When an In atom (bonded to 5 O; 3.38 Å from the defect) at interstitial H (charge -1; as a hydroxyl; nearest metals Zn at 2.4 Å, Ga at 2.5 Å, In at 2.5 Å, In at 2.8 Å and Ga at 3.2 Å) in low-density amorphous InGaZnO4 (5.53 g/cm³) is calculated with r²SCAN (remark: such values missed their lab check, which had only other elements; a learned potential made the glass; metals trap two of the electrons, and in HSE06 such forms are almost never as stable as charge +1; includes a lasting rearrangement of the glass), the nuclear quadrupole interaction constant C_Q(¹¹⁵In) is 262 MHz and the electric field gradient asymmetry parameter is 0.53.
We ran PBEsol at r²SCAN's lattice on a H_{i}-Cl_{O} pair in sapphire (alumina) (charge 0, C1 symmetry, local vibrational mode: the 3rd highest of 3, a bend or wag of H across its bonds to Al and Al) and found that its harmonic wavenumber for a supercell of 80 lattice sites with single-k-point sampling is 1253 cm^-1.